According to DFT-PBEsol, a neutral chromium vacancy defect (Vac_Cr) (site 1 of 4) in HfTa2Cr8Al (space group P3m1, trigonal) (supercell of 36 atoms) has an electronic DOS in a window of about ±0.4 eV centered on the Fermi energy of 0.863 states/eV per atom. According to BLYP, marcasite-type ruthenium dinitride has an electronic DOS in a window of about ±0.4 eV centered on the Fermi energy of 0.518 states/eV per atom. According to BEEF-vdW, substitutional strontium on the barium site (Sr_Ba) in Ba2Pt3ZnSi4 (space group C222, orthorhombic) (1 out of 6) has an electronic DOS in a window of about ±0.4 eV centered on the Fermi energy of 0.456 states/eV per atom. At the WC level, MoRu6Co3 (space group P3m1, trigonal) shows an electronic DOS in a window of about ±0.4 eV centered on the Fermi energy of 1.037 states/eV per atom, a DOS spin polarization near EF of -7.93 % and a maximum spin magnetic moment on a single atom of 1.409 μB. According to DFT-HSE06, Ba3LaO4 (space group C2/m, monoclinic) has an electronic DOS in a window of about ±0.4 eV centered on the Fermi energy of 0.209 states/eV per atom. At the N12 level, Sc4CBi2 (space group I4/mmm, tetragonal) shows an electronic DOS in a window of about ±0.4 eV centered on the Fermi energy of 0.757 states/eV per atom. According to DFT-PBEsol, substitutional potassium on the barium site (K_Ba) (site 2 of 2) in 6H-BaFeO3 (space group P63/mmc, hexagonal) (1 out of 6) has an electronic DOS in a window of about ±0.4 eV centered on the Fermi energy of 0.278 states/eV per atom, a DOS spin polarization near EF of -18.49 %, a net magnetic moment of the simulation cell (spin only) of 20.54 μB and a maximum spin magnetic moment on a single atom of 3.438 μB. According to BEEF-vdW, a neutral rhodium vacancy defect (Va_Rh) in V6RhCo (space group Pm-3, cubic) (supercell of 32 atoms) has an electronic DOS in a window of about ±0.4 eV centered on the Fermi energy of 1.190 states/eV per atom. At the DFT-PBEsol level, substitutional indium on the magnesium site (In_Mg) (13-fold site) in Mg4Pd5Bi4 (space group R3m, rhombohedral) (6.25% In-doped) shows an electronic DOS in a window of about ±0.4 eV centered on the Fermi energy of 0.347 states/eV per atom. At the r2SCAN+rVV10 level, Fe23RuSi4 (space group R3m, rhombohedral) shows an electronic DOS in a window of about ±0.4 eV centered on the Fermi energy of 0.589 states/eV per atom, a DOS spin polarization near EF of -35.13 % and a maximum spin magnetic moment on a single atom of 2.751 μB. At the DFT-PBEsol level, HfZrTiNi4As4 (space group Pm, monoclinic) (remark: doubtful: the average over energy may be far from the value at the Fermi level itself, and can even change the other way) shows an electronic DOS in a window of about ±0.4 eV centered on the Fermi energy of 0.411 states/eV per atom. According to DFT (LDA), a neutral zirconium vacancy defect (Vac_Zr) in ZrCrGe (space group P31m, trigonal) (supercell of 27 atoms) has an electronic DOS in a window of about ±0.4 eV centered on the Fermi energy of 0.773 states/eV per atom, a DOS spin polarization near EF of -9.41 %, a net magnetic moment of the simulation cell (spin only) of 19.05 μB and a maximum spin magnetic moment on a single atom of 2.720 μB. At the DFT-HSE06 level, substitutional zinc on the platinum site (Zn_Pt) in CaPtGe (space group Imm2, orthorhombic) (1 out of 8) shows an electronic DOS in a window of about ±0.4 eV centered on the Fermi energy of 0.239 states/eV per atom. According to BEEF-vdW, a neutral zirconium vacancy defect (Vac_Zr) in ZrNi4P2 (space group P42/mnm, tetragonal) (supercell of 28 atoms) has an electronic DOS in a window of about ±0.4 eV centered on the Fermi energy of 0.697 states/eV per atom. According to DFT-PBEsol, a neutral manganese vacancy defect (Va_Mn) in V6MnIn (space group Pm-3, cubic) (supercell of 32 atoms) has an electronic DOS in a window of about ±0.4 eV centered on the Fermi energy of 1.070 states/eV per atom. At the DFT-PBEsol level, a neutral aluminum vacancy defect (Vac_Al) in Mg4AlSn (space group P4/mmm, tetragonal) (supercell of 24 atoms) shows an electronic DOS in a window of about ±0.4 eV centered on the Fermi energy of 0.308 states/eV per atom. At the DFT-r2SCAN level, Sn3SiGe4 (space group Pmm2, orthorhombic) shows an electronic DOS in a window of about ±0.4 eV centered on the Fermi energy of 0.070 states/eV per atom. At the PBEsol+D3+SOC level, famatinite-type Cu3AsSe4 (remark: doubtful: the average over energy may be far from the value at the Fermi level itself, and can even change the other way) shows an electronic DOS in a window of about ±0.4 eV centered on the Fermi energy of 0.377 states/eV per atom. At the r2SCAN+D3(BJ)-ATM level, substitutional gallium on the germanium site (Ga_Ge) (9-fold site) in Y5Ge6 (space group Cmmm, orthorhombic) (8.33% Ga-doped) (remark: doubtful: the cells may differ in a second way, such as a distortion that only some of them made, so their differences needn't come from the stated change) shows an electronic DOS in a window of about ±0.4 eV centered on the Fermi energy of 0.401 states/eV per atom. According to DFT-PBEsol, BaNiSi2 (space group P21/m) has an electronic DOS in a window of about ±0.4 eV centered on the Fermi energy of 0.608 states/eV per atom. At the mTASK level, Ba3MgY3Se8 (space group R-3m, rhombohedral) shows an electronic DOS in a window of about ±0.4 eV centered on the Fermi energy of 0.210 states/eV per atom. At the r2SCAN+D3(BJ)-ATM level, TaNb5C3Se6 (space group Cm) shows an electronic DOS in a window of about ±0.4 eV centered on the Fermi energy of 0.238 states/eV per atom and a mixing enthalpy with respect to R-3m Nb2CSe2 and R-3m Ta2CSe2 of -1.670 meV atom⁻¹. According to r2SCAN+SOC, substitutional lead on the tantalum site (Pb_Ta) (7-fold site) in Ta3B4 (space group Immm, orthorhombic) (1 out of 15) has an electronic DOS in a window of about ±0.4 eV centered on the Fermi energy of 0.269 states/eV per atom. At the DFT-HSE06 level, substitutional nitrogen on the sulfur site (N_S) (site 2 of 3) in MgHf4S8 (space group C2/m, monoclinic) (1 out of 16) shows an electronic DOS in a window of about ±0.4 eV centered on the Fermi energy of 0.265 states/eV per atom.